First-principles data

crystal; space group; system; functional; remark; result
β-HfMo2O8; -; +1% biaxial strain in the (001) plane; DD-r²SCANH+SOC; -; calculated bandgap 5.30 eV
PbV2O6; P-31m; -; PBEsol; -; mean atomic volume 12.5 Å^3/atom
Rb2Zn2OSe2; C2/m; -2% uniaxial strain along [100]; r2SCAN; -; "longest O–neighbour distance in the first coordination sphere 1.877 Å; average strain perpendicular to the loading direction 0.508 %"
MoAs2; C2/m, monoclinic; +1.6% biaxial strain in the (001) plane; PBEsol; without LO-TO splitting; highest-frequency Γ mode without LO–TO splitting 293 1/cm
SnHf3O8; Immm, orthorhombic; -; DD-RSH-CAM+SOC; -; calculated direct band gap 5.874 eV
SrHe2TiF6; Fm-3m, cubic; -; PBEsol; -; low-frequency dielectric constant 6.0
BaSrAsI; R3m, rhombohedral; -0.8% biaxial strain in the (11-20) plane; HSE06; -; lowest Γ-point phonon frequency excluding acoustic modes (imaginary reported as negative) 52.73 1/cm
Al2CO; R-3m, rhombohedral; -; r²SCAN+rVV10; -; calculated direct band gap 1.186 eV
SrSnF6; R-3m, rhombohedral; -; GLLB-SC; -; calculated direct band gap 9.086 eV
CaPdCuP2; I-4m2, tetragonal; -; PBEsol; -; "basal-plane resistivity scaling figure of merit (ρ_0λ) 18.95 10⁻¹⁶ Ω m²; c-axis resistivity–mean free path product 17.29 10⁻¹⁶ Ω m²; VRH Poisson's ratio 0.294; polycrystalline P-wave velocity 5.748 km/s; speed of sound (shear waves, polycrystal) 3.106 km/s; θ_D^el 412.6 K"
Co2SbAsS2; P21, monoclinic; +3% uniaxial strain along [001], other dimensions held; HSE06; -; calculated bandgap 1.45 eV
Zn2OS; I-42d, tetragonal; -; LDA; -; electron effective mass 0.14 m₀
AgBSe2; C2/c, monoclinic; -; r2SCAN; -; "ρ 5.258 g/cm^3; avg. NN distance r_NN 2.187 Å; lattice constant a 8.060 Å; unit-cell edge length b 9.122 Å; cell length c 5.520 Å; angle between the a and c axes of the conventional cell 120.6 degrees"
Th4N4ClF3; Cm, monoclinic; -; r2SCAN; doubtful: the cell and its end members may not have kept one structure; energy of mixing ΔE_mix (reference states: ThNF and ThNCl, both in space group R-3m) 56.21 meV per atom
Sr2GeS4; P21/m, monoclinic; -; PBEsol; -; mean atomic volume 24.4 Å^3/atom
HfSeS; P-3m1; 2 + 2 superlattice; HSE06+D3(BJ); -; calculated bandgap 1.44 eV